| compound | system | method | remark | d_Al-C [angstrom] | smallest r(Al–Si) to a substrate atom [angstrom] | maximum Al–Si bond distance to the substrate [angstrom] | z coordinate relative to the highest non-hydrogen atom of the slab without adsorbate [angstrom] |
|---|---|---|---|---|---|---|---|
| Si(100)-p(2×2) (clean, buckled dimers) | Al atom (in CH3Al; bonded to C, and to 3 Si of the surface) of reacted AlHMe2 (split into CH4Al (on Si) and CH3 (on Si)), coverage 0.85 × 10¹⁴ cm⁻² | r²SCAN+rVV10 | other products may be lower | 1.94 | 2.59 | 2.69 | 1.4 |